Formula	Symmetry	Case	Functional	Volume [Å³/atom]
MnRuIr4	P2/m	-	PET-OMat-S (machine-learned potential)	14.1
KCdPS4	I-4	-	r2SCAN	29.9
WCoGe (tungsten cobalt germanide)	Pnma, no. 62	-	vdW-DF3-opt1	13.1
Au-Cu-In compound AuCuIn2	P-6m2, no. 187	-	PET-OMat-S (machine-learned potential)	20.0
C3S2	Cmce	-	rev-vdW-DF2	20.5
Fr2TeCl6	Fm-3m, no. 225	+1.6% biaxial strain in the (110) plane	PBEsol	33.3
ZrTi2Pt3Si3 (zirconium titanium platinum silicide)	P3m1, no. 156	-2% biaxial strain in the (0001) plane	PBEsol	16.9
PdAuP2 (palladium gold phosphide)	P-3m1, no. 164	at 2 GPa	SevenNet-l3i5 (machine-learned potential)	16.9